First-principles data

formula & method & remark & result \\
\hline
coplanar F_S–V_S defect pair in 2D 2H-MoS$_{2}$ (free-standing monolayer) & HSE06 & not checked against measurements & formation energy when neutral (from F2 gas and α-S) 2.25 eV \\
free-standing single layer of GaS with one Ga atom missing & rev-vdW-DF2 & not checked against measurements & formation energy when neutral (from solid Ga) 3.11 eV; formation energy when neutral (Ga-rich) 3.11 eV; formation energy when neutral (S-rich) 1.83 eV \\
In_Mo defect in a free-standing 2H-MoTe$_{2}$ monolayer & rev-vdW-DF2 & a lower bound, as the guest's own compounds aren't counted; not checked against measurements & formation energy when neutral (Mo-rich, with In from solid In) 3.19 eV; formation energy when neutral (Te-rich, with In from solid In) 2.66 eV \\
interstitial chromium within the layer of free-standing single-layer 2H-WSe$_{2}$ & rev-vdW-DF2 & the same atoms are lower as another defect; not checked against measurements & formation energy when neutral (from bcc Cr) 3.91 eV \\